Task: estimate the LDA result for trigonal BaIrGeO6 in P312, no. 149 (remark: not the ground state).
Answer: density of states within about 0.2 eV of the Fermi level 0.723 states/eV per atom, spin polarisation near the Fermi level 28.19 % and largest spin moment on one atom 0.588 μB

Q: What does r2SCAN+rVV10 give for an Al dopant on a Ge site (Al(Ge)) in a sheet of germanium monoselenide (11.1% Al doping) (remark: doubtful)?
A: The net spin moment of the cell is 0.500 μB and the largest spin moment on one atom is 0.033 μB.